r2SCAN+rVV10 shifted to the HSE06 gap predicts that C₁₆H₁₄O₆ in Pba2 has an onset of direct absorption at 1 per μm of 3.43 eV, a computed onset above band gap of 0.00 eV, an onset of direct absorption at 10 per μm of 3.48 eV, a direct absorption at 589 nm of 0.00 per μm and an efficiency of an ideal solar cell 0.5 μm thick by direct absorption of 1.6 %. r2SCAN gives Ti₃Pd₂In₃ in Immm an energy of formation of -0.43 eV/atom. r2SCAN gives Mg₄Ni₅Sb₄ in R3m an interband ε2 (0.5 eV) of 56, an interband ε2 (0.75 eV) of 21, an interband ε2 (1 eV) of 7.5, an interband ε2 (1.25 eV) of 4.1, an interband ε2 (1.5 eV) of 4.3 and an interband ε2 (2 eV) of 6.4. r2SCAN+rVV10 shifted to the HSE06 gap gives Ag2ZnAuCl6 in P1 a computed onset above band gap of 0.04 eV, an onset of direct absorption at 10 per μm of 1.74 eV, a direct absorption at 589 nm of 0.00 per μm and an efficiency of an ideal solar cell 0.5 μm thick by direct absorption of 13.9 %. r2SCAN gives Yb₅Ag₃ in I4/mcm a states at the Fermi level of 0.97 per eV per atom. r2SCAN gives Sc₆Mg₃O in R3̄m a mean Bader charge (Sc) of 0.39 e and a mean Bader charge (O) of -1.63 e. r2SCAN predicts that SrCa₂MgNi in P4/mmm has a mean Bader charge (Sr) of 0.95 e, a mean Bader charge (Ca) of 1.09 e, a mean Bader charge (Mg) of 0.68 e and a mean Bader charge (Ni) of -3.48 e. r2SCAN predicts that Ag6AuZn5 in Immm has a mean Bader basin volume (Ag) of 17.4 Å³, a mean Bader basin volume (Au) of 20.2 Å³ and a mean Bader basin volume (Zn) of 13.2 Å³.